| compound | system | theory | remark | BE(C 1s) relative to E$_{vac}$ of the surface prior to adsorption (single-line experimental calibration) [eV] |
|---|---|---|---|---|
| silicon (100) surface (2×1) whose dimers each carry one hydrogen atom and one OH group, with all the groups on the same side of the row | C atom (in a molecule with no bond to the surface; bonded to 2 O and C) of intact adsorbed CF3COOH, adsorption density 0.85 nm⁻² | HSE06 ΔSCF on r2SCAN+rVV10 geometries | the surface is metastable, as it has a lower form; at best metastable, as a reacted form is lower; less sure, as electrons probably drifted into a level that the hole pulls down; a charge-transfer final state, so the main line may lie higher | 293.62 |
| bare AlN(10-10) | C atom (bonded to 2 H, N and C; C-N 1.45 Å, C-C 1.53 Å; one of 3 alike) of intact adsorbed Hf(NEtMe)4, coverage 0.59 per nm² | PBEsol ΔSCF on r2SCAN+rVV10 geometries | its lab check passed, but had no case like this; partly dissociated, with a bond stretched by over 18%; at best metastable, as a reacted form is lower | 291.01 |
| OH-terminated bixbyite In$_2$O$_3$(111) with a bridging OH density of 3.4 nm⁻² | C atom (in C2H6Ga; bonded to 3 H and Ga; C-Ga 1.95 Å) of the adsorbed product of the step O-H* + GaMe3 → O-GaMe2* + CH4, adsorption density 0.56 nm⁻² | r2SCAN ΔSCF on r2SCAN+rVV10 geometries | its lab check passed, but had no case like this; the product may have lower forms | 287.71 |
| clean monoclinic HfO$_2$($\bar{1}$11) surface | C atom (bonded to 3 H and N; C-N 1.43 Å) of intact adsorbed Ta(NMe2)5, adsorption density 0.76 nm⁻² | r2SCAN ΔSCF on r2SCAN+rVV10 geometries | its lab check passed, but had no case like this; partly dissociated, with a bond stretched by over 18% | 290.89 |